## Ti2PtN (titanium platinum nitride) in R-3m, rhombohedral
RPA@r²SCAN results
formation energy from the elements: -1.27 eV/atom

## Pd3Mg2In intermetallic in P-3m1, trigonal
r²SCAN results
formation energy from the elements: -0.71 eV/atom

## AgInSeTe in I212121
GGA-PBEsol results
formation energy from the elements: -0.28 eV/atom

## Ni2In intermetallic in Fd-3m, cubic
SevenNet-0 (machine-learned potential) results
formation energy from the elements: -0.09 eV/atom

## BaAl2Se4 (barium aluminum selenide) in Ama2, orthorhombic
MACE-MPA-0 (machine-learned potential) results
formation energy from the elements: -1.24 eV/atom

## KTlS3 (potassium thallium sulfide) in Cmc21, orthorhombic
PET-OMAD-S (machine-learned potential) results
formation energy from the elements: -0.53 eV/atom

## VReS3Se in P3m1
r²SCAN results
remark: doubtful: it includes the strain energy of another functional's geometry
formation energy from the elements: -0.65 eV/atom

## LiYPdSn intermetallic in F-43m, cubic
LDA results
formation energy from the elements: -0.89 eV/atom

## Sc2AgGa3 intermetallic in P3m1, trigonal
HSE results
formation energy from the elements: -0.57 eV/atom

## TaRhNi2 intermetallic in I4/mmm, tetragonal
GGA-PBEsol results
formation energy from the elements: -0.42 eV/atom

## Ti4WRu3 intermetallic in P4/mmm, tetragonal
r²SCAN results
formation energy from the elements: -0.62 eV/atom

## MgBePH in P3m1, trigonal
HSE results
formation energy from the elements: -0.38 eV/atom

## BaNiBiO6 (barium nickel bismuth oxide) in P312, trigonal
TM results
formation energy from the elements: -1.24 eV/atom

## NaAgAl2S2Te2 in C2, monoclinic
GGA-PBEsol results
formation energy from the elements: -0.70 eV/atom

## ordered In0.5Ga0.25Al0.25As in R3m, rhombohedral
SCAN results
remark: doubtful: it includes the strain energy of another functional's geometry
formation energy from the elements: -0.38 eV/atom

## V4Au3 intermetallic in P6/mmm, hexagonal
HSE results
formation energy from the elements: 0.35 eV/atom